Computed values

When tetragonal Al2Se5 (I4/m, #87) (-2% [100] uniaxial strain) is calculated with DFT (PBEsol), the volume is 23.2 Å³ per atom.
When tetragonal Li3Te2 (P4mm, #99) is calculated with hybrid DFT (HSE06), the density of states within about 0.2 eV of the Fermi level is 0.312 states/eV per atom.